DFT results

Task: estimate the DFT-PBEsol result for the band of the Si-O stretch of OH bonded to Si (mixed with the bend of OH bonded to Si; motion of the slab's own bonds; 5 modes per cell) at the reacting site before the step O-H* + Hf(OMe)4 → O-Hf(OMe)3* + MeOH on α-cristobalite SiO2(101) with a single-silanol density of 4.9 nm⁻² (supercell cross-section 1.6 nm²) (remark: not checked against measurements).
Answer: IR band intensity per simulation cell (electric field along the surface normal) 270 km/mol

Q: What does DFT-PBEsol give for the band of the Si-Sn stretch of SnH3 bonded to Si (mixed with the motion of the slab's own bonds; one mode per cell) at the reacting site after the step SnH4(g) → SnH3* + H* (at the two atoms of one dimer (bare Si and bare Si)) on clean Si(001)-(2×1) surface (supercell cross-section 2.4 nm²) (remark: not checked against measurements; the product may have lower forms; less sure, as it couples to atoms that were held)?
A: The IR band intensity per simulation cell (electric field along the surface normal) is 0.5 km/mol.

Task: estimate the DFT-PBEsol result for the band of the wag of CH2 bonded to C and N (2 modes per cell) at the reacting site after the step Hf(NEtMe)4 → Hf(NEtMe)3* + NEtMe* on clean (0001) surface of the β polymorph of Si3N4 (supercell cross-section 1.5 nm²) (remark: not checked against measurements; the product may have lower forms).
Answer: IR band intensity per simulation cell (electric field along the surface normal) 8.0 km/mol